First-principles data

## polar orthorhombic HfO2 (space group 29) with cation-site Be at 9.38% and compensating O vacancies on 4.69% of the O sublattice, fully relaxed (zero stress), one Hf29Be3O61 SQS realization, single ferroelectric domain, Voigt axes 1 ∥ long lattice vector and 3 ∥ P counted from fluorite
GGA-PBEsol results
remark: not checked against measurements; the polar phase is strongly distorted; a more distorted form of the stress-free polar phase is lower
elastic constant C11: 322 GPa
elastic constant C22: 357 GPa
elastic constant C33: 355 GPa
elastic constant C23: 116 GPa
elastic constant C13: 109 GPa
elastic constant C12: 119 GPa

## polar orthorhombic Hf0.5Zr0.5O2 (space group 29) with cation-site Sr at 3.12% and compensating O vacancies on 1.56% of the O sublattice, (111)-oriented film, ε = -3% (biaxial), one Zr16Hf15SrO63 special quasirandom structure, monodomain, x1 along the long cell axis, x3 along P referenced to fluorite
r²SCAN+rVV10 results
remark: not checked against measurements
elastic constant C11: 430 GPa
elastic constant C22: 386 GPa
elastic constant C33: 360 GPa
elastic constant C23: 124 GPa
elastic constant C13: 139 GPa
elastic constant C12: 180 GPa

## wurtzite AlN with In on 25% of the cation sites, with the dopants confined to every second basal plane, stress-free, Al36In12N48 cell, single domain
HSE results
remark: not checked against measurements
elastic constant C11: 340 GPa
elastic constant C12: 129 GPa
elastic constant C13: 105 GPa
elastic constant C33: 359 GPa
elastic constant C44: 94 GPa

## wurtzite Al0.75Sc0.25N:O with 6.25% anion-site substitution and 2.08% of cation sites vacant for charge compensation, fully relaxed, single Al35Sc12N45O3 SQS, single domain
LDA results
remark: not checked against measurements
elastic constant C11: 312 GPa
elastic constant C12: 150 GPa
elastic constant C13: 126 GPa
elastic constant C33: 234 GPa
elastic constant C44: 97 GPa

## wurtzite AlN with Mg and Hf substituting for 12.5% and 12.5% of all cations, respectively, and successively filling neighboring (0001) planes, Al36Mg6Hf6N48 supercell, zero stress, monodomain
HSE results
remark: not checked against measurements
elastic constant C11: 337 GPa
elastic constant C12: 122 GPa
elastic constant C13: 113 GPa
elastic constant C33: 317 GPa
elastic constant C44: 81 GPa

## polar orthorhombic (Pca21) HfO2 with Ba on 3.12% of the cation sites and compensating vacancies on 1.56% of the O sites, (111) film at -3% biaxial strain, one quasi-random Hf31BaO63 cell, single domain, axis 1 the long one and 3 along the polarization as counted from fluorite
r²SCAN+rVV10 results
remark: not checked against measurements
elastic constant C11: 451 GPa
elastic constant C22: 395 GPa
elastic constant C33: 371 GPa
elastic constant C23: 131 GPa
elastic constant C13: 143 GPa
elastic constant C12: 186 GPa

## polar orthorhombic ZrO2 (space group 29) with cation-site Ca at 3.12% and compensating O vacancies on 1.56% of the O sublattice, (001)-oriented film, ε = -3% (biaxial), one Zr31CaO63 special quasirandom structure, monodomain, x1 along the long cell axis, x3 along P referenced to fluorite
r²SCAN+rVV10 results
remark: not checked against measurements
elastic constant C11: 444 GPa
elastic constant C22: 367 GPa
elastic constant C33: 411 GPa
elastic constant C23: 155 GPa
elastic constant C13: 147 GPa
elastic constant C12: 217 GPa

## polar orthorhombic (Pca21) ZrO2 with uncompensated vacancies on 6.25% of the O sites, stress-free, Zr32O60 cell, single domain, axis 1 the long one and 3 along the polarization as counted from fluorite
GGA-PBEsol results
remark: not checked against measurements
elastic constant C11: 350 GPa
elastic constant C22: 340 GPa
elastic constant C33: 278 GPa
elastic constant C23: 108 GPa
elastic constant C13: 107 GPa
elastic constant C12: 149 GPa

## Hf0.5Zr0.5O2:(Gd,Ta) in the polar Pca2₁ phase, on 12.5% and 12.5% of cation sites respectively, fully relaxed (zero stress), one Hf12Zr12Gd4Ta4O64 SQS realization, single ferroelectric domain, Voigt axes 1 ∥ long lattice vector and 3 ∥ P counted from fluorite
r²SCAN results
remark: not checked against measurements
elastic constant C11: 301 GPa
elastic constant C22: 373 GPa
elastic constant C33: 358 GPa
elastic constant C23: 120 GPa
elastic constant C13: 86 GPa
elastic constant C12: 117 GPa

## polar orthorhombic Hf0.5Zr0.5O2 (space group 29) with cation-site Y at 6.25% and compensating O vacancies on 1.56% of the O sublattice, (001)-oriented film, ε = 0% (biaxial), one Hf15Zr15Y2O63 special quasirandom structure, monodomain, x1 along the long cell axis, x3 along P referenced to fluorite
r²SCAN results
remark: not checked against measurements
elastic constant C11: 354 GPa
elastic constant C22: 385 GPa
elastic constant C33: 383 GPa
elastic constant C23: 127 GPa
elastic constant C13: 108 GPa
elastic constant C12: 140 GPa

## polar Pca2₁ phase of ZrO2 with 12.5 cat.% Al and compensating vacancies on 3.12% of O sites, the Al filling adjacent cation planes perpendicular to b in turn, unstressed Zr28Al4O62 supercell, single-domain, long axis labelled 1, positive 3 along the polarization relative to the fluorite parent phase
r²SCAN+rVV10 results
remark: not checked against measurements; the polar phase is strongly distorted
elastic constant C11: 289 GPa
elastic constant C22: 395 GPa
elastic constant C33: 404 GPa
elastic constant C23: 131 GPa
elastic constant C13: 102 GPa
elastic constant C12: 114 GPa

## polar orthorhombic (Pca21) HfO2 with In on 18.8% of the cation sites and compensating vacancies on 4.69% of the O sites, stress-free, one quasi-random Hf26In6O61 cell, single domain, axis 1 the long one and 3 along the polarization as counted from fluorite
HSE results
remark: not checked against measurements; the polar phase is strongly distorted
elastic constant C11: 319 GPa
elastic constant C22: 378 GPa
elastic constant C33: 391 GPa
elastic constant C23: 128 GPa
elastic constant C13: 96 GPa
elastic constant C12: 119 GPa

## wz-GaN:Zn,Ta with 16.7% Zn and 8.33% Ta as percentages of all cation sites, fully relaxed, single Ga36Zn8Ta4N48 SQS, single domain
HSE results
remark: not checked against measurements
elastic constant C11: 321 GPa
elastic constant C12: 129 GPa
elastic constant C13: 101 GPa
elastic constant C33: 337 GPa
elastic constant C44: 86 GPa

## polar orthorhombic Hf0.25Zr0.75O2 (S.G. 29, Pca21), 1.56% O site vacancies, uncompensated, fully relaxed (zero stress), one Zr24Hf8O63 SQS realization, single ferroelectric domain, Voigt axes 1 ∥ long lattice vector and 3 ∥ P counted from fluorite
r²SCAN results
remark: not checked against measurements
elastic constant C11: 363 GPa
elastic constant C22: 387 GPa
elastic constant C33: 371 GPa
elastic constant C23: 124 GPa
elastic constant C13: 105 GPa
elastic constant C12: 141 GPa

## wurtzite Al0.67Sc0.33N with 16.7% La on the cation sublattice, film orientation (0001), 0% biaxial strain, single quasi-random Al24Sc16La8N48 supercell, mono-domain
GGA-PBEsol results
remark: not checked against measurements
elastic constant C11: 197 GPa
elastic constant C12: 124 GPa
elastic constant C13: 113 GPa
elastic constant C33: 179 GPa
elastic constant C44: 68 GPa

## polar orthorhombic HfO2 (space group 29) with cation-site Gd at 6.25% and compensating O vacancies on 1.56% of the O sublattice, (001)-oriented film, ε = -3% (biaxial), one Hf30Gd2O63 special quasirandom structure, monodomain, x1 along the long cell axis, x3 along P referenced to fluorite
LDA results
remark: not checked against measurements
elastic constant C11: 474 GPa
elastic constant C22: 395 GPa
elastic constant C33: 437 GPa
elastic constant C23: 162 GPa
elastic constant C13: 166 GPa
elastic constant C12: 226 GPa

## wz-GaN:Be,Ti with 16.7% Be and 16.7% Ti as percentages of all cation sites, fully relaxed, single Ga32Be8Ti8N48 SQS, single domain
GGA-PBEsol results
remark: not checked against measurements
elastic constant C11: 312 GPa
elastic constant C12: 130 GPa
elastic constant C13: 109 GPa
elastic constant C33: 299 GPa
elastic constant C44: 84 GPa

## wz-AlN:Ca,Si with 16.7% Ca and 16.7% Si as percentages of all cation sites, film orientation (0001), +2% biaxial strain, single quasi-random Al32Ca8Si8N48 supercell, mono-domain
r²SCAN+rVV10 results
remark: not checked against measurements
elastic constant C11: 284 GPa
elastic constant C12: 107 GPa
elastic constant C13: 99 GPa
elastic constant C33: 266 GPa
elastic constant C44: 100 GPa

## wurtzite GaN with B on 8.33% of the cation sites, (0001) film at +2% biaxial strain, one quasi-random Ga44B4N48 cell, single domain
GGA-PBEsol results
remark: not checked against measurements
elastic constant C11: 326 GPa
elastic constant C12: 101 GPa
elastic constant C13: 89 GPa
elastic constant C33: 361 GPa
elastic constant C44: 100 GPa

## polar orthorhombic (Pca21) ZrO2 with Gd on 6.25% of the cation sites and Ta on 6.25% of the cation sites, stress-free, one quasi-random Zr28Gd2Ta2O64 cell, single domain, axis 1 the long one and 3 along the polarization as counted from fluorite
GGA-PBEsol results
remark: not checked against measurements
elastic constant C11: 352 GPa
elastic constant C22: 368 GPa
elastic constant C33: 353 GPa
elastic constant C23: 124 GPa
elastic constant C13: 110 GPa
elastic constant C12: 142 GPa

## wurtzite Zn0.67Mg0.33O in which Li replaces 8.33% of the cations and 4.17% of the O sites are left vacant for charge compensation, fully relaxed, single Zn28Mg16Li4O46 SQS, single domain
HSE results
remark: not checked against measurements
elastic constant C11: 180 GPa
elastic constant C12: 97 GPa
elastic constant C13: 85 GPa
elastic constant C33: 166 GPa
elastic constant C44: 42 GPa

## polar orthorhombic ZrO2 (space group 29) with cation-site Al at 18.8% and compensating O vacancies on 4.69% of the O sublattice, fully relaxed (zero stress), one Zr26Al6O61 SQS realization, single ferroelectric domain, Voigt axes 1 ∥ long lattice vector and 3 ∥ P counted from fluorite
GGA-PBEsol results
remark: not checked against measurements; the polar phase is strongly distorted
elastic constant C11: 265 GPa
elastic constant C22: 327 GPa
elastic constant C33: 336 GPa
elastic constant C23: 122 GPa
elastic constant C13: 86 GPa
elastic constant C12: 121 GPa

## polar orthorhombic (Pca21) ZrO2 with Lu on 3.12% of the cation sites and Ta on 3.12% of the cation sites, stress-free, one quasi-random Zr30LuTaO64 cell, single domain, axis 1 the long one and 3 along the polarization as counted from fluorite
LDA results
remark: not checked against measurements
elastic constant C11: 400 GPa
elastic constant C22: 392 GPa
elastic constant C33: 371 GPa
elastic constant C23: 133 GPa
elastic constant C13: 128 GPa
elastic constant C12: 165 GPa

## polar orthorhombic ZrO2 (space group 29) with cation-site Sr at 3.12% and compensating O vacancies on 1.56% of the O sublattice, (001)-oriented film, ε = +1% (biaxial), one Zr31SrO63 special quasirandom structure, monodomain, x1 along the long cell axis, x3 along P referenced to fluorite
GGA-PBEsol results
remark: not checked against measurements
elastic constant C11: 303 GPa
elastic constant C22: 344 GPa
elastic constant C33: 334 GPa
elastic constant C23: 111 GPa
elastic constant C13: 94 GPa
elastic constant C12: 111 GPa

## polar orthorhombic ZrO2 (space group 29) with cation-site Ba at 3.12% and compensating O vacancies on 1.56% of the O sublattice, (111)-oriented film, ε = +2% (biaxial), one Zr31BaO63 special quasirandom structure, monodomain, x1 along the long cell axis, x3 along P referenced to fluorite
LDA results
remark: not checked against measurements
elastic constant C11: 327 GPa
elastic constant C22: 348 GPa
elastic constant C33: 349 GPa
elastic constant C23: 113 GPa
elastic constant C13: 100 GPa
elastic constant C12: 124 GPa

## wz-AlN:Ca,Zr with 8.33% Ca and 8.33% Zr as percentages of all cation sites, film orientation (0001), 0% biaxial strain, single quasi-random Al40Ca4Zr4N48 supercell, mono-domain
GGA-PBEsol results
remark: not checked against measurements
elastic constant C11: 307 GPa
elastic constant C12: 135 GPa
elastic constant C13: 116 GPa
elastic constant C33: 263 GPa
elastic constant C44: 91 GPa

## wurtzite Al0.67Sc0.33N with 8.33% La on the cation sublattice, film orientation (0001), 0% biaxial strain, single quasi-random Al28Sc16La4N48 supercell, mono-domain
r²SCAN results
remark: not checked against measurements
elastic constant C11: 254 GPa
elastic constant C12: 135 GPa
elastic constant C13: 119 GPa
elastic constant C33: 213 GPa
elastic constant C44: 81 GPa

## polar orthorhombic ZrO2 (space group 29) with cation-site Yb at 18.8% and compensating O vacancies on 4.69% of the O sublattice, fully relaxed (zero stress), one Zr26Yb6O61 SQS realization, single ferroelectric domain, Voigt axes 1 ∥ long lattice vector and 3 ∥ P counted from fluorite
LDA results
remark: not checked against measurements; the polar phase is strongly distorted
elastic constant C11: 342 GPa
elastic constant C22: 405 GPa
elastic constant C33: 380 GPa
elastic constant C23: 139 GPa
elastic constant C13: 107 GPa
elastic constant C12: 141 GPa

## polar Pca2₁ phase of ZrO2 with 12.5 cat.% Y and compensating vacancies on 3.12% of O sites, the Y filling adjacent cation planes perpendicular to b in turn, unstressed Zr28Y4O62 supercell, single-domain, long axis labelled 1, positive 3 along the polarization relative to the fluorite parent phase
r²SCAN results
remark: not checked against measurements; the polar phase is strongly distorted
elastic constant C11: 324 GPa
elastic constant C22: 387 GPa
elastic constant C33: 384 GPa
elastic constant C23: 128 GPa
elastic constant C13: 99 GPa
elastic constant C12: 118 GPa

## wurtzite AlN doped with 16.7% In on the cation sites, with the dopants aligned in continuous columns along the c axis, Al40In8N48 supercell, zero stress, monodomain
r²SCAN results
remark: not checked against measurements
elastic constant C11: 365 GPa
elastic constant C12: 134 GPa
elastic constant C13: 103 GPa
elastic constant C33: 359 GPa
elastic constant C44: 106 GPa

## wz-AlN:In,Y with 12.5% In and 12.5% Y as percentages of all cation sites, fully relaxed, single Al36In6Y6N48 SQS, single domain
r²SCAN+rVV10 results
remark: not checked against measurements
elastic constant C11: 312 GPa
elastic constant C12: 134 GPa
elastic constant C13: 116 GPa
elastic constant C33: 292 GPa
elastic constant C44: 90 GPa

## wurtzite GaN with 8.33% Nd on the cation sublattice, fully relaxed, single Ga44Nd4N48 SQS, single domain
HSE results
remark: not checked against measurements
elastic constant C11: 316 GPa
elastic constant C12: 130 GPa
elastic constant C13: 105 GPa
elastic constant C33: 335 GPa
elastic constant C44: 86 GPa